Simulation summary

orthorhombic WPdSi (Pnma) (+2% biaxial strain in the (001) plane, other dimensions held) was studied in GGA-PBE, where its mean distance to the nearest neighbour equals 2.452 Å, its shortest distance from W to its first shell of neighbours equals 2.618 Å and its longest distance from W to its first shell of neighbours equals 3.353 Å.
Within rev-vdW-DF2, tetragonal SnCdS$_2$ (P4mm) (on the lattice of SnZnS2) is found to have a mean distance to the nearest neighbour of 2.620 Å and a mean distance from the Cd site to its 4 nearest neighbours of 2.576 Å.
monoclinic ordered Mg$_{0.25}$Zn$_{0.75}$O (Pm) (+3% shear strain between [100] and [001]) was studied in GGA-PBE, where its mean distance to the nearest neighbour equals 1.993 Å, its shortest distance from O to its first shell of neighbours equals 1.978 Å and its longest distance from O to its first shell of neighbours equals 2.018 Å.
hexagonal HfTa$_3$N$_4$ (P$\bar{6}$m2) (on the lattice of HfZr3N4) was studied in GGA-PBEsol, where its mean distance to the nearest neighbour equals 2.255 Å and its mean distance from the Ta site to its 6 nearest neighbours equals 2.262 Å.
Within GGA-PBE, tetragonal HfGeO$_4$ (P$\bar{4}$m2) (at 20 GPa) (remark: doubtful) is found to have a mean distance to the nearest neighbour of 1.921 Å and a mean distance from the Ge site to its 4 nearest neighbours of 1.889 Å.
trigonal NbSi$_5$C$_3$Ge$_3$ (P3m1) (+3.6% biaxial strain in the (0001) plane, other dimensions held) was studied in GGA-PBE, where its mean distance to the nearest neighbour equals 2.106 Å, its shortest distance from C to its first shell of neighbours equals 1.886 Å and its longest distance from C to its first shell of neighbours equals 2.155 Å.
A nanosheet of ZrSnS$_2$Se$_2$ (-1% biaxial strain in its plane) was studied in GGA-PBEsol, where its mean distance to the nearest neighbour equals 2.600 Å, its height between the outermost atoms equals 3.268 Å, its shortest distance from S to its first shell of neighbours equals 2.543 Å and its longest distance from S to its first shell of neighbours equals 2.634 Å.
Rb2CaH4 (I4/mmm) (-3% biaxial strain in the (110) plane, other dimensions held) was studied in r²SCAN, where its mean distance to the nearest neighbour equals 2.388 Å, its shortest distance from Rb to its first shell of neighbours equals 2.779 Å and its longest distance from Rb to its first shell of neighbours equals 3.174 Å.
Within PBE+D3(BJ), WSe2 (P63/mmc) (on the lattice of WS2) is found to have a mean distance to the nearest neighbour of 2.500 Å and a mean distance from the Se site to its 3 nearest neighbours of 2.500 Å.
Within GGA-PBEsol, NiPtCd2Al8 (P2/m) (+1.5% biaxial strain in the (001) plane, other dimensions held) is found to have a mean distance to the nearest neighbour of 2.489 Å, a shortest distance from Pt to its first shell of neighbours of 2.469 Å and a longest distance from Pt to its first shell of neighbours of 2.617 Å.
Within GGA-PBE, a nanosheet of HfTaSe$_4$ (+1.5% biaxial strain in its plane) is found to have a mean distance to the nearest neighbour of 2.639 Å, a height between the outermost atoms of 3.213 Å, a shortest distance from Hf to its first shell of neighbours of 2.683 Å and a longest distance from Hf to its first shell of neighbours of 2.691 Å.
Within rev-vdW-DF2, orthorhombic ordered GeS$_{0.5}$Se$_{0.5}$ (Pmn2$_1$) (+2.4% biaxial strain in the (010) plane, other dimensions held) is found to have a mean distance to the nearest neighbour of 2.515 Å, a shortest distance from Se to its first shell of neighbours of 2.590 Å and a longest distance from Se to its first shell of neighbours of 2.607 Å.
Within GGA-PBE, a nanosheet of WMo$_2$S$_6$ (+1.2% biaxial strain in its plane) is found to have a mean distance to the nearest neighbour of 2.422 Å, a height between the outermost atoms of 3.105 Å, a shortest distance from S to its first shell of neighbours of 2.421 Å and a longest distance from S to its first shell of neighbours of 2.424 Å.
Within GGA-PBE, a nanosheet of InTe (+2% biaxial strain in its plane) is found to have a mean distance to the nearest neighbour of 2.866 Å, a height between the outermost atoms of 5.514 Å, a shortest distance from In to its first shell of neighbours of 2.827 Å and a longest distance from In to its first shell of neighbours of 2.906 Å.
InAl3O6 (Cm) (on the lattice of InGa3O6) was studied in GGA-PBE, where its mean distance to the nearest neighbour equals 1.893 Å and its mean distance from the Al site to its first shell of neighbours equals 1.996 Å.
Within GGA-PBEsol, orthorhombic CoNi$_2$Si$_6$ (Immm) (+2% uniaxial strain along [100], other dimensions held) is found to have a mean distance to the nearest neighbour of 2.313 Å, a shortest distance from Si to its first shell of neighbours of 2.301 Å and a longest distance from Si to its first shell of neighbours of 2.342 Å.